Computed values

When monoclinic yttrium oxide is calculated with HISS, the calculated widest gap near the Fermi level is 6.459 eV and the calculated gap between filled and empty levels is 6.459 eV. As measured, Y2O3 (Ia-3) has a band gap of 5.7 eV.
We ran HSE06 hybrid DFT on a substitutional chlorine impurity at the bromine site (next to 1 Ca and 2 Pb) in a sheet of PbCa2Br6 (1 in 18) and found that its calculated widest gap near the Fermi level is 4.532 eV and its calculated gap between filled and empty levels is 4.532 eV.
We ran r2SCAN meta-GGA on a substitutional manganese impurity at the titanium site in lithium niobate-type magnesium titanate (1 in 8) and found that its calculated widest gap near the Fermi level is 2.467 eV and its calculated gap between filled and empty levels is 2.467 eV. In experiments on undoped MgTiO3 (geikielite, R-3), the band gap is 3.7 eV.
We ran vdW-DF-cx on a substitutional cobalt impurity at the calcium site in davemaoite (calcium metasilicate) [Pm-3m, no. 221] (1 in 7) (remark: doubtful: the cell's symmetry or starting geometry may have kept it from a lower structure) and found that its calculated widest gap near the Fermi level is 2.733 eV and its calculated gap between filled and empty levels is 0.671 eV.
When a substitutional magnesium impurity at the aluminum site (site 4 of 6) in Al3As2Sb [Pm, no. 6] (1 in 12) is calculated with DFT (PBEsol), the calculated widest gap near the Fermi level is 0.779 eV and the calculated gap between filled and empty levels is 0.000 eV.
When a neutral I-on-Br antisite in KIBr2 [R-3m] (28-atom cell) is calculated with r2SCAN-L, the calculated widest gap near the Fermi level is 1.849 eV and the calculated gap between filled and empty levels is 1.849 eV.
When a neutral astatine vacancy in potassium astatide [Fm-3m, no. 225] (32-atom cell) is calculated with r2SCAN+D3(BJ), the calculated widest gap near the Fermi level is 2.975 eV and the calculated gap between filled and empty levels is 0.187 eV.
We ran HSE06 hybrid DFT on Al2NP [P3m1] and found that its calculated widest gap near the Fermi level is 0.626 eV and its calculated gap between filled and empty levels is 0.626 eV.